crystal  space group  case  method  remark  result
clean monoclinic HfO2(-111) surface  -  I atom (in I3Ti; bonded to Ti) of reacted TiI4 (split into I3Ti (on Hf and O) and I (on Hf)), adsorption density 0.76 nm⁻²  r2SCAN+rVV10  other products may be lower  I–Ti bond length 2.64 angstrom; height relative to the topmost heavy atom of the surface before adsorption 3.8 angstrom
the gas-phase ligand exchange BHBr2 + BH3 → BH2Br + BH2Br  -  -  PBE0-D3(BJ)//ωB97X-D3(BJ)  not checked against measurements  298 K reaction enthalpy -12.6 kJ mol⁻¹
freestanding (100)-oriented antipolar Pbca Hf0.5Zr0.5O2 thin film with a thickness of 6 cation layers  -  indexed on a 10.0 × 5.2 × 5.1 Å cell, Hf and Zr in alternate planes, with 1 × (3 O replaced by 2 N) on each face per 27 Å² cell  r2SCAN+rVV10  not checked against measurements  surface stress component parallel to the 5.06 Å lattice vector (positive = tensile) -3.81 N/m; surface stress in the in-plane direction orthogonal to the 5.06 Å edge of the surface cell (positive values tensile) -1.52 N/m; magnitude of the shear component of the surface stress along the 5.06 Å axis 0.85 N/m
alpha-quartz silica  P3221  phosphorus–boron complex (P_Si–B_Si), N↑ − N↓ equivalent to 0 μB at q = 0 and 1 μB at q = -1, higher-lying local minimum at q = 0  HISS  one charge is never the lowest (negative U); from an extrapolated curve; such barriers missed their lab check, and real ones can be far lower  classical electron-capture energy barrier from the crossing of the configuration-coordinate curves, initial charge 0 0.88 eV; Marcus barrier height for electron trapping at the defect with charge 0 0.79 eV; E_b (Marcus), hole capture, q = -1 1.06 eV
corundum (alumina)  -  magnesium–carbon complex (Mg_Al–C_O), charge 0, spin 1/2, about C1 symmetry, nucleus: Al with 5 O at 1.87 to 1.98 Å and 1 C at 1.94 Å, 1.94 Å from the atom with the most spin  DD-PBE0 on HSE06 geometries  -  e²qQ/h of ²⁷Al -12.4 MHz; local spin population from Voronoi analysis -0.001 electrons
a-Si:H with 10 at.% H (H12Si108 model)  -  reaction Si-H + CH3OH → Si-OCH3 + H2 of one molecule with one Si-H bond, cleaving one typical 1.5 Å bond, attacked Si center with r_Si–H = 1.50 Å and r_Si–Si = 2.33/2.35/2.48 Å, leaving H coordinated by 1 Si  transition-state theory on r2SCAN+rVV10  not checked against measurements; a learned potential made the glass; other bonds change too; may be several orders of magnitude too high; the highest of 2 saddles; no tunnelling or back reaction  log10 of the first-order rate constant in s⁻¹ at 25 °C for a molecule adjacent to the bond -27.2
bilayer of GaSe-type GaInSe2 (Se-Ga-In-Se from the bottom) on ZrSe2 midway between AbC AccA and AbC BaaB stacking  -  site order bottom to top, uppercase = anion, coherently strained layers  r2SCAN+rVV10  not checked against measurements  energy relative to AbC AccA stacking 20.82 meV per unit cell; van der Waals gap (distance between facing atomic planes) 3.306 angstrom; electrostatic potential jump from the vacuum below to the vacuum above -249.0 mV
BAs (boron arsenide)  F-43m  tensile axis [111], superimposed isotropic tension held at 2 GPa, remaining stresses relaxed, with the hydrostatically expanded crystal as the stress and strain reference  HSE06 on r2SCAN geometries  on a coarse k-mesh that may miss the band edges  band-gap energy at the highest point of the r2SCAN stress–strain curve 1.16 eV
amorphous In-Ga-Zn-O (In:Ga:Zn = 1:4:1)  -  O atom (bonded to 2 Ga and 1 Zn; 2.66 Å from the defect) at an O vacancy (charge 0; the missing O was bonded to 2 Ga and 1 Zn; nearest metals Ga at 1.6 Å, Zn at 1.7 Å, Ga at 2.2 Å, Ga at 2.6 Å and In at 3.3 Å)  r²SCAN  such values missed their lab check; a learned potential made the glass  ¹⁷O quadrupolar coupling constant C_Q 5.62 MHz; EFG tensor asymmetry 0.46
the reaction TiCpCl3(g) + SiCl4(g) + 4 H2(g) → TiSi(s) + CpH(g) + 7 HCl(g)  -  -  CCSD(T) with measured sublimation enthalpies and rev-vdW-DF2's formation energy of the solid  -  reaction enthalpy ΔH at T = 298 K 5.89 eV
anatase TiO2  I41/amd  Cr on Ti's site, charge 0, spin 1, about C2v symmetry, nucleus: Ti with 6 O at 1.94 to 1.98 Å, 3.75 Å from the atom with the most spin, mean of 2 alike  HSE  -  local spin population from Voronoi analysis 0.002 electrons; integrated p spin density inside the atomic PAW sphere -0.001 electrons; integrated d spin density inside the atomic PAW sphere 0.002 electrons
amorphous oxide of In and Zn in the atomic ratio 1:2  -  Zn atom (bonded to 5 O; to 4 O without the defect; 3.31 Å from the defect) at interstitial H (charge +1; as a hydroxyl; nearest metals Zn at 2.4 Å, Zn at 2.4 Å, Zn at 2.5 Å, Zn at 2.6 Å and In at 2.6 Å)  LAK on r2SCAN geometries  such values missed their lab check; a learned potential made the glass  zinc-67 quadrupolar coupling C_Q -21.7 MHz